D019 Ni3In, NSP calculation; GGA-PBEsol; lattice parameter along the a axis: 5.266 angstrom; c: 4.164 angstrom; mass per unit volume: 9.661 g cm⁻³; mean nearest-neighbour distance: 2.513 angstrom [expt.: Ni3In (DO19, P63/mmc): a = 5.33, c = 4.25 Å]
orthorhombic RbScGaF7 [Amm2, No. 38], +2.4% strain applied along the [001] axis; HSE; lattice parameter along the a axis: 3.970 angstrom; cell parameter along the b axis: 6.336 angstrom; c: 11.02 angstrom; mass per unit volume: 3.992 g cm⁻³; mean nearest-neighbour distance: 2.072 angstrom; minimum first-shell coordination distance d_min of Rb: 2.842 angstrom
tetragonal HfCo8 [I4/mmm, No. 139], collinear AFM, moments changing sign from one (001) plane to the next; GGA-PBEsol; lattice parameter along the a axis: 7.515 angstrom; c: 3.485 angstrom; mass per unit volume: 10.97 g cm⁻³; mean nearest-neighbour distance: 2.371 angstrom
Ti5Al3 [Cmmm]; r²SCAN; lattice parameter along the a axis: 7.825 angstrom; cell parameter along the b axis: 8.304 angstrom; c: 4.021 angstrom; mass per unit volume: 4.071 g cm⁻³; mean nearest-neighbour distance: 2.789 angstrom
rhombohedral Cd7S5SeTe [R3m, No. 160]; r²SCAN; lattice parameter along the a axis: 3.937 angstrom; c: 68.12 angstrom; mass per unit volume: 6.284 g cm⁻³; mean nearest-neighbour distance: 2.764 angstrom; minimum first-shell coordination distance d_min of Cd: 2.730 angstrom; longest center-to-vertex distance in the Cd coordination polyhedron: 2.996 angstrom
NbTa5Mo6 [Immm]; r²SCAN; lattice parameter along the a axis: 4.547 angstrom; cell parameter along the b axis: 6.429 angstrom; c: 13.66 angstrom; mass per unit volume: 13.09 g cm⁻³; mean nearest-neighbour distance: 2.782 angstrom; minimum first-shell coordination distance d_min of Mo: 2.781 angstrom
rhombohedral Ga3In4As4Sb3 [R3m, No. 160], under 6 GPa; r²SCAN; lattice parameter along the a axis: 4.204 angstrom; c: 72.05 angstrom; mass per unit volume: 6.024 g cm⁻³; mean nearest-neighbour distance: 2.496 angstrom; minimum first-shell coordination distance d_min of Sb: 2.575 angstrom; longest center-to-vertex distance in the Sb coordination polyhedron: 2.748 angstrom
tetragonal HfNi4S4 [I-42m, No. 121], (110) biaxial strain, ε = -0.5%; r²SCAN; lattice parameter along the a axis: 5.332 angstrom; c: 10.36 angstrom; mass per unit volume: 6.105 g cm⁻³; mean nearest-neighbour distance: 2.215 angstrom; minimum first-shell coordination distance d_min of Hf: 2.387 angstrom; longest center-to-vertex distance in the Hf coordination polyhedron: 2.666 angstrom